Calculated properties

When BaSr3SeTe3 in Amm2 (+2% biaxial strain in the (010) plane) is calculated with r²SCAN, the computed E_g^dir is 2.179 eV.

We ran HSEsol on Cs2LuScSe4 in R-3m and found that its mean atomic volume is 29.2 Å³/atom.